Within r²SCAN+rVV10, (NH4)2S2O8 (space group P2_1/c) is found to have a 1D u_rms(N) at 0 K of 0.076 Å, a 1D u_rms(H) at 0 K of 0.163 Å, a 1D u_rms(S) at 0 K of 0.050 Å and a 1D u_rms(O) at 0 K of 0.072 Å.